r2SCAN ΔSCF on r2SCAN+rVV10 geometries gives a C atom (in C2H8HfInO3; bonded to 3 H and In; one of 2 alike) of the adsorbed product of the step Hf-O-H* + InMe3 → Hf-O-InMe2* + CH4 (earlier: HfCl4 binds at O-H and loses Cl as HCl, then H2O replaces the grafted group's Cl with OH, releasing HCl (three times)) on low-cristobalite SiO2 (101) facet terminated by single silanols at 4.9/nm² (adsorbate coverage of 0.61 per nm²) (remark: its lab check passed, but had no case like this; the product may have lower forms) a core-level C 1s binding energy (from the vacuum level of the adsorbate-free surface, calibrated to one measured line) of 289.41 eV.